With PBEsol on HSE06 geometries, we obtain for an aluminum–nitrogen divacancy (V_Al–V_N) in wurtzite AlN (space group P6₃mc) (charge +3, spin 3/2, about Cs symmetry, nucleus: Al with 4 N at 1.87 to 1.90 Å, 1.9 Å from the atom with the most spin, mean of 2 alike) (remark: a state with opposed spins is lower; the ground state is unsure; the isotropic part lacks core polarization) a ²⁷Al isotropic hyperfine coupling constant of -8.01 MHz and an axial part b of the aluminum-27 hyperfine interaction (A∥ = A_iso + 2b) of 0.49 MHz.
With PBEsol on HSE06 geometries, we obtain for C on Al's site next to a vacancy of Al in alpha-Al2O3 (space group R-3c) (charge +2, spin 2, about C1 symmetry, nucleus: Al with 6 O at 1.89 to 1.94 Å, part of the defect, 3.69 Å from the atom with the most spin) (remark: the ground state is unsure; the isotropic part lacks core polarization) a ²⁷Al isotropic hyperfine coupling constant of -0.33 MHz and an axial part b of the aluminum-27 hyperfine interaction (A∥ = A_iso + 2b) of 0.15 MHz.